DFT results

interstitial H near the interface of SiO2 on GaN(1-100), 5.7 Å into the GaN from interface 1, bonded to 1 Ga + 1 N at charge +1, bonded to 3 Ga at charge -1
functional: hybrid DFT (HSE06)
remark: one site in one model; the H stays a proton, with its electrons on the stack's own atoms; this method missed its lab check
69Ga isotropic hyperfine interaction at the main spin-bearing atom, charge state 0: 1993.0 MHz

V_N near the interfaces of Si3N4 on polar-terminated GaN, 1.5 Å from the Ga-face GaN (0001) interface (interface 1) into the amorphous Si3N4, bonded to 1 Ga + 2 Si
functional: hybrid DFT (HSE06)
remark: one site in one model; the defect moves or rebonds away from this site; this method missed its lab check
69Ga isotropic hyperfine interaction at the main spin-bearing atom, charge state 0: 2209.5 MHz